Computed values

Task: estimate the RPBE at r2SCAN's lattice result for a pair made of antimony on a lattice site and an interstitial carbon atom in diamond cubic silicon (charge 0, Cs symmetry, local vibrational mode: the highest of 3).
Answer: vibrational wavenumber in the harmonic approximation using a cell with 64 sites and a single k point 1029 cm⁻¹

Q: What does r2SCAN+rVV10 give for the band of the antisymmetric Si-H stretch of SiH2 bonded to I and O (one mode per cell) at the reacting site after the step O-H* + SiH2I2 → O-SiH2I* + HI on Q³ α-cristobalite SiO2(101) surface (4.9 SiOH nm⁻²) (1.6 nm² surface cell) (remark: such values missed their lab check in r2SCAN+rVV10; the product may have lower forms)?
A: The harmonic wavenumber is 2279 cm⁻¹, the fundamental frequency in the Morse oscillator model is 2201 cm⁻¹ and the ν̃_harm with H replaced by ²H is 1650 cm⁻¹.